Calculations on the etch step Cl2(g) → Cl (on a further Si) + Cl (on a further Si), with the surface's Si-Si parted (the first reaction of Cl2 near the C-Si back bond of (*Si)2CCl2; once the site has reacted with 1 Cl2; C in place of the reacting Si atom) on Si(100)(2×1) with two Cl atoms per dimer (one on each Si) (1.18 nm² cell) with rev-vdW-DF2//r²SCAN+rVV10 (remark: not checked against measurements; includes the strain of a crowded layer) yield an energy change on adsorption of the intact reactant (negative if bound) of -0.22 eV and a product energy relative to the separated reactants of -1.56 eV.